## amorphous In-Ga-O with In:Ga = 1:5, O atom (bonded to 1 In and 2 Ga at 1.82 to 2.12 Å), quenched sample no. 5, free of defects
r2SCAN meta-GGA results
remark: such values missed their lab check; a learned potential made the glass
quadrupole coupling C_Q of ¹⁷O: 3.53 MHz
field-gradient asymmetry η: 0.76

## rhombohedral AlLaO₃ (space group R3̄c), v(Al)–N(O), charge +2, C1 symmetry, local vibrational mode: the 2nd highest of 3 found about its light atoms, an asymmetric O-N-O stretch
r2SCAN meta-GGA results
remark: its lab check passed, but had no case like this
harmonic wavenumber: 1197 cm-1
harmonic wavenumber (¹⁵N in place of ¹⁴N at the defect's N): 1172 cm-1
harmonic wavenumber (¹⁸O in place of ¹⁶O at an O 1.27 Å from the defect's N): 1178 cm-1

## gaseous TaO(OH)(OtBu)2, name: bis(tert-butoxo)(hydroxo)oxotantalum
PBE0-D3(BJ)//ωB97X-D3(BJ) results
remark: not checked against measurements; the ion is at best metastable
adiabatic electron affinity (the anion is in loosely held pieces): 0.03 eV
anion vertical detachment energy (the anion is in loosely held pieces): 3.55 eV

## ordered Ga₀.₁₂₅Al₀.₈₇₅N (space group Cm), Ir(Al) center, ordered alloy, Wyckoff 4b, NN: 4 N, d_avg = 1.89 Å, Δμi = 0 vs. pure elements
HSE06 hybrid DFT results
remark: a hybrid suits this metal reservoir poorly; not checked against measurements
formation energy with Fermi level in mid gap: 7.47 eV
most stable charge with Fermi level in mid gap: 0.00 e
formation energy with Fermi level at valence band top (charge +2): 3.79 eV
formation energy with Fermi level at valence band top (charge +1): 5.29 eV
formation energy with Fermi level at valence band top (charge 0): 7.47 eV
formation energy with Fermi level at valence band top (charge -1): 10.65 eV

## aqueous deprotonation with ligand loss [La(C₂O₄)(H₂O)₇]⁺ → [La(C₂O₄)(OH)(H₂O)₅] + H₂O + H⁺, ligand, in any protonation state: oxalate
ωB97M-V/SMD//B3LYP-D4 with no outer waters and a literature proton hydration energy results
remark: this method missed its lab check; the method's mean absolute error on like measurements is 4.1 log units
pKa at 25 °C: 13.1
standard Gibbs energy of reaction at 25 °C: 75.0 kJ/mol

## GaN(0001) with three F for every four top Ga atoms, reaction Ga* + F* + C2H6(g) → Ga(C2H5)* + HF(g) at a top Ga atom (originally bonded to 3 N and 3 F), lateral cell area of 1.40 nm²
HSE06-D3(BJ)//r2SCAN+rVV10 results
remark: not checked against measurements; the polar slab has an unscreened field
reaction energy of the ligand's uptake: 0.66 eV

## quartz (O₂Si) (space group P3₂21), Mg(Si)–C(O), lowest-energy structure taken separately for each charge
r2SCAN meta-GGA results
remark: the spin is unsure; not checked against measurements
relaxation volume (charge 0): -2.1 Å³

## pristine Co(0001), ordered monolayer of the carboxylic acid C7H5F9O2 (R-COOH → RCOO* + ½ H2, R = 1H,1H,2H,2H-perfluorohexyl), 3.17 molecules per square nanometre, with 1 in the computational cell
r2SCAN+rVV10 on rev-vdW-DF2 geometries results
remark: this kind of calculation missed its lab check; such changes were mostly too negative
change in work function on coating: -0.31 eV

## oxygen vacancy near the a-Hf₀.₅Zr₀.₅O₂/a-SiO₂ interface, 0.8 Å into the amorphous SiO2 from interface 1, total charge +1, reaction: H in the O vacancy → the vacancy + H on a nearby anion
HISS results
remark: one path at one site in one model; not checked against measurements
forward barrier: 1.26 eV
reverse barrier: 1.94 eV
reaction energy (final less initial state): -0.69 eV

## amorphous Ga-Zn-O with Ga:Zn = 2:1, O atom (bonded to 2 Ga and 2 Zn; 3.09 Å from the defect) at interstitial H (charge +1; as a hydroxyl; nearest metals Ga at 2.4 Å, Zn at 2.5 Å, Ga at 2.5 Å, Ga at 2.6 Å and Zn at 3.3 Å)
HSE06 on r2SCAN geometries results
remark: such values missed their lab check; a learned potential made the glass; the sign means little, as η is near 1
quadrupole coupling C_Q of ¹⁷O: 3.34 MHz

## non-crystalline In–Ga–Zn oxide with [In]:[Ga]:[Zn] = 2:3:1, In atom (bonded to 5 O; 3.98 Å from the defect) at an O vacancy (charge 0; the missing O was bonded to 3 In and 1 Ga; nearest metals In at 1.7 Å, In at 2.3 Å, Ga at 2.5 Å, Ga at 2.8 Å and In at 2.8 Å)
LAK on r2SCAN geometries results
remark: such values missed their lab check, which had only other elements; a learned potential made the glass
quadrupole coupling C_Q of ¹¹⁵In: 183 MHz

## amorphous In-Zn oxide (In:Zn = 1:2), O atom (bonded to 3 In and 1 Zn; 3.19 Å from the defect) at an O vacancy holding one H (charge +1; as H on metal; the missing O was bonded to 2 In and 2 Zn; nearest metals Zn at 2.0 Å, In at 2.1 Å, Zn at 2.1 Å, In at 2.5 Å and Zn at 2.9 Å)
r2SCAN meta-GGA results
remark: such values missed their lab check; a learned potential made the glass
quadrupole coupling C_Q of ¹⁷O: -3.44 MHz
field-gradient asymmetry η: 0.59

## second transition state for Al–O bond cleavage in the Al₂O₃ cluster model AlF₂(H₂O)-OAl(OH)₂(H₂O) by HF and H₃O⁺ in aqueous solution, 3 further explicit waters, etchant at 1 mol/L, its parts already together, a path on which the metal first binds the new group; at this point: Al-O breaks
ωB97M-V/SMD//B3LYP-D4 results
Al-O Wiberg bond order (bond to the leaving group): 0.08

## monoclinic (P21/c) ZrO2 with N on 1.56% of the anion sites and H on 1.56% of the anion sites, stress-free, Zr32O62NH cell
r2SCAN+rVV10 results
remark: not checked against measurements
shortest edge of the pseudocubic cell: 5.136 Å
middle edge of the pseudocubic cell: 5.223 Å
longest edge of the pseudocubic cell: 5.303 Å

## p(2×2)-reconstructed clean Si(100) with buckled dimers, one impact of a neutral 50 eV Xe atom, normal impact, in-plane distance from the aim point 1.79 Å for outermost-layer Si and 0.84 Å for Si at depth 1.4 Å, sample at 0 K, depths referenced to the topmost host atom, negative outward
r2SCAN molecular dynamics results
remark: one trajectory, not a mean
kinetic energy of the slab (at 48.9 fs): 7.28 eV
kinetic energy of the slab (at 175 fs): 10.50 eV
kinetic energy of the slab (at 457 fs): 11.66 eV
kinetic energy of the slab (at 751 fs): 5.97 eV
kinetic energy of the slab (at 1045 fs): 4.46 eV

## (11̄00) GaN capped with SiO₂, N atom (bonded to 1 Si at 1.78 Å and 3 Ga at 1.88 to 1.96 Å; 1.9 Å from the defect's centre; 0.9 Å into the GaN from the interface) at a Ga dangling bond (backed by three N) (charge +1; 1.0 Å into the GaN from the interface) in a stack
PBEsol ΔSCF on HSE06 geometries results
remark: atoms' shifts narrowly missed their lab check; one small model of the interface
core-level N 1s binding-energy shift (relative to the mean line inside the GaN without the defect): 0.98 eV
initial-state part of the N 1s shift (relative to the mean line inside the GaN without the defect): 0.62 eV
final-state (screening) part of the N 1s shift (relative to the mean line inside the GaN without the defect): 0.36 eV

## Ta(110) with 3.3 Cl per nm² on its terrace, etch step *TaOCl + *Cl → TaOCl2(g) (the Ta is an adatom, and takes Cl from the terrace), 1.23 nm² cell
rev-vdW-DF2//r2SCAN+rVV10 results
remark: not checked against measurements; the open-shell product is less sure
reaction energy (to the separated products): 5.12 eV
desorption energy of the gaseous product: 4.45 eV
desorption energy of the gaseous product (from its lowest adsorbed form found): 4.58 eV

## short-circuited Mo(110)/Hf₀.₅Zr₀.₅O₂(001)/Mo(110) capacitor with a polar Pca2_1 film, 8-cation-plane ordered-alloy film, bcc Mo electrodes strained to the film's in-plane lattice, abrupt monodomain model, P referenced to cubic fluorite, top electrode's interfacial plane replaced by Ti, polarization directed away from the top interface
LDA on r2SCAN+rVV10 geometries results
remark: not checked against measurements
out-of-plane electric field in the film (negative if it opposes the polarization): 2.8 MV/cm

## initial complex of MoH₂(O)Cl₂ with AlH₃ on the gas-phase ligand-exchange pathway to MoH₃(O)Cl + AlH₂Cl, multiplicity: singlet
r2SCAN-D4//ωB97X-D3(BJ) results
remark: not checked against measurements
enthalpy at 298 K relative to the separated reactants: -120.9 kJ/mol

## 4H-CSi (space group P6₃mc), Nᵢ–Cl(C), 4H polytype, charge -1, spin 1/2, on the hexagonal site of C, about Cs symmetry, nucleus: N with 3 Si at 1.77 to 1.85 Å, part of the defect, 4.09 Å from the atom with the most spin
HSE06 hybrid DFT results
principal ¹⁴N hyperfine value (smallest in size): 0.85 MHz
principal ¹⁴N hyperfine value (middle in size): 0.86 MHz
principal ¹⁴N hyperfine value (largest in size): 1.63 MHz
core-polarization part of the isotropic ¹⁴N hyperfine coupling: -0.19 MHz

## monoclinic ZrO2 (space group P21/c), Nb on Zr's site next to a vacancy of Zr, in its lowest form at each charge
DD-r2SCAN results
remark: not checked against measurements
relaxation volume (charge -3, Fermi level at the valence band top): 4.4 Å³
relaxation volume (charge -3, Fermi level at the conduction band bottom): 3.5 Å³
slope of the formation energy with tensile biaxial strain in the (001) plane (charge -3, Fermi level at the valence band top): -165 meV/%
slope of the formation energy with tensile strain under uniaxial stress along [100] (charge -3, Fermi level at the valence band top): -144 meV/%

## zinc-blende GaAs (space group F-43m), As on Ga's site next to Be on Ga's site, charge +1, Cs symmetry
HSE06 at r2SCAN's lattice results
mean distance from Be to 4 As neighbours (for the defect's Be, 64-site cell, one k-point): 2.289 Å

## α-BeO, Ga(Be) center, 1×10²⁰ cm⁻³ of defects in the -1 charge state, neglecting phonon-carrier scattering
HSE06 (partly with r2SCAN force constants) + T-matrix and Boltzmann transport results
remark: the same calculation in r2SCAN missed its lab check on dopants that give free carriers; the defect's scattering is probably a little low
mean phonon-defect scattering rate from the force-constant change alone (3 THz): 6.3 ns⁻¹
mean phonon-defect scattering rate from the force-constant change alone (4 THz): 48 ns⁻¹
mean phonon-defect scattering rate from the force-constant change alone (6 THz): 180 ns⁻¹
mean phonon-defect scattering rate from the force-constant change alone (8 THz): 180 ns⁻¹
mean phonon-defect scattering rate from the force-constant change alone (12 THz): 160 ns⁻¹
mean phonon-defect scattering rate from the force-constant change alone (16 THz): 210 ns⁻¹

## NiAl (space group Pm-3m), La migration by the vacancy mechanism, on Ni's site, paired with a vacancy of Ni, rich limits set by the pure elements or spontaneous vacancies, ignoring other compounds
r2SCAN meta-GGA results
remark: this method missed its lab check; may not be converged with the cell's size; diffusion in real samples may be far faster
activation energy of diffusion with equilibrium vacancies (Ni-rich): 2.55 eV
activation energy of diffusion with equilibrium vacancies (Al-rich): 1.50 eV